Calculated properties

ordered K₂PbSTe₀.₅Se₀.₅ (Pm, No. 6) | PET-OMAD-S (machine-learned potential) | bulk modulus 12 GPa
TaAlPb₂O₆ (Fm-3m, No. 225) | SevenNet-l3i5 (machine-learned potential) | bulk modulus 177 GPa
ordered Hg₀.₅Cd₀.₅S₀.₇₅Se₀.₂₅ (P3m1, No. 156) | PET-OMat-S (machine-learned potential) | bulk modulus 49 GPa
MoV₃Si₂Ge₂ (Pmm2, No. 25) | DFT-PBEsol | bulk modulus 181 GPa
Co₄Pt₃Ni (C222, No. 21) | PET-OMat-S (machine-learned potential) | bulk modulus 146 GPa
ordered Ta₁.₇₅Nb₀.₂₅Mo (I4/mmm, No. 139) | SevenNet-l3i5 (machine-learned potential) | bulk modulus 201 GPa
GaPd₂Mg (P4/mmm, No. 123) | DFT (r2SCAN) (remark: doubtful: it relaxed to a cell whose proportions differ from the given one's by over 8%) | bulk modulus 133 GPa
Ni2PtAu9 (C2/m) | EAM (force field) | bulk modulus 167 GPa
ordered PbSi₀.₂₅Ge₀.₇₅ (P3m1, No. 156) | hybrid DFT (HSE06) | bulk modulus 44 GPa
NbHf₂VC₄ (Cmmm, No. 65) | DFT-PBEsol | bulk modulus 274 GPa
CoFe₂Ge (P4/mmm, No. 123) | PET-OMat-S (machine-learned potential) | bulk modulus 151 GPa
SnNiGe (F-43m, No. 216) | optB88-vdW | bulk modulus 90 GPa
CuAuCo₂ (P4/mmm, No. 123) | hybrid DFT (HSE06) | bulk modulus 132 GPa
Sr₄SbTe₂Cl (I4/mmm, No. 139) | DFT-PBEsol | bulk modulus 32 GPa
IrTi₂ (I4/mmm, No. 139) | PET-OMat-S (machine-learned potential) | bulk modulus 173 GPa
AlWSr₂O₆ (Fm-3m, No. 225) | PET-MAD-S 1.6 (machine-learned potential) | bulk modulus 183 GPa
ordered Mg₀.₅Zn₀.₅Se (I-42d, No. 122) | BEEF-vdW | bulk modulus 49 GPa
SrMgCd2Zn2 (P-3m1) | DFT-PBEsol | bulk modulus 47 GPa
TiNb2Al9 (Fmmm) | PET-MAD-S 1.6 (machine-learned potential) | bulk modulus 115 GPa
AuNb₈ (I4/mmm, No. 139) | PET-OMat-S (machine-learned potential) | bulk modulus 175 GPa
strontium carbonate (R3m, No. 160) | hybrid DFT (HSE06) | bulk modulus 54 GPa [lab value: SrCO3 (strontianite (aragonite type), Pnma): bulk modulus = 59 GPa (single crystal, 298 K, adiabatic, from single-crystal stiffnesses, Brillouin spectroscopy)]
TlYTe2 (R3m) | PET-OMat-S (machine-learned potential) | bulk modulus 30 GPa
ZrSn2O6 (P-31m) | rigid-ion Morse (force field) | bulk modulus 223 GPa
ordered RuGe₀.₂₅Si₀.₇₅ (R3, No. 146) | PET-OMat-S (machine-learned potential) | bulk modulus 187 GPa
ordered Ge₀.₇₅Sn₀.₂₅ (R3m, No. 160) | PET-OMAD-S (machine-learned potential) | bulk modulus 54 GPa
Co₂LuB₂ (Fddd, No. 70) | DFT-PBEsol | bulk modulus 194 GPa
Sr4BaTe5 (I4/mmm) | MACE-MPA-0 (machine-learned potential) | bulk modulus 33 GPa
LiKSe (P4/nmm, No. 129) | DFT-PBEsol | bulk modulus 26 GPa
SnSc₂ (I4/mmm, No. 139) | DFT (r2SCAN) | bulk modulus 67 GPa
BaMn2BiAs (I4mm) | DFT-PBEsol (remark: not the ground state) | bulk modulus 65 GPa
CaAu2Al (P63/mmc) | PET-OMat-S (machine-learned potential) | bulk modulus 54 GPa
BeMg3Te3S (Cm) | DFT-PBEsol | bulk modulus 46 GPa